Computed values

[r2SCAN+rVV10] CsOsH2Br8 (P-1): rms displacement along one axis at 0 K (Cs) = 0.054 Å, rms displacement along one axis at 0 K (Os) = 0.037 Å, rms displacement along one axis at 0 K (H) = 0.167 Å, rms displacement along one axis at 0 K (Br) = 0.056 Å
[DFT (r2SCAN)] Y2ZnRhO6 (P21/c): vibrational free energy (50 K) = 60 meV/atom, vibrational free energy (100 K) = 59 meV/atom, vibrational free energy (200 K) = 50 meV/atom, vibrational free energy (298 K) = 33 meV/atom, vibrational free energy (600 K) = -57 meV/atom, vibrational free energy (1000 K) = -233 meV/atom